First-principles data

Formula	Functional	Breaking W-C bond distance at the TS [Å]	C-H separation at the saddle point for the nascent bond [Å]	Absolute value of the transition-state imaginary frequency, frozen slab [cm^-1]	net charge on the adsorbate at the saddle point (Bader partitioning) [e]	ZPE difference between transition state and initial state [eV]
step in which adsorbed WO(C2H5)F3 and adsorbed H react to give adsorbed WOF3 and adsorbed C2H6 on W(110)	rev-vdW-DF2	2.33	1.46	822	-1.57	0.03